First-principles data

NaCm(SO4)2 in P-1 by r2SCAN => energy above the convex hull 0.0 meV per atom, cohesive energy 4.98 eV per atom, density 5.05 g/cm3, M_tot 0.00 μB per formula unit, formation energy per atom including spin-orbit coupling -2.178 eV per atom